First-principles data

r²SCAN+U run on Cu3Sr2O4I2 (space group I4/mmm) finished: average volume per atom = 20.1 A^3/atom
r²SCAN run on CoNiPd6 (space group P4/mmm) finished: average volume per atom = 14.1 A^3/atom
r²SCAN+rVV10 run on Bi2AuBa4 (space group R-3m) finished: average volume per atom = 41.1 A^3/atom
r²SCAN+U run on ReU3Cs2O12 (space group R-3m) finished: average volume per atom = 18.8 A^3/atom
r²SCAN run on Ni8V (space group I4/mmm) finished: average volume per atom = 10.6 A^3/atom
r²SCAN+rVV10 run on IrAg2KBr8 (space group P-1) finished: average volume per atom = 27.8 A^3/atom
r²SCAN+U run on Pu3RbO9 (space group P-1) finished: average volume per atom = 17.8 A^3/atom
r²SCAN+rVV10 run on TaAuRb2S4 (space group Fddd) finished: average volume per atom = 28.5 A^3/atom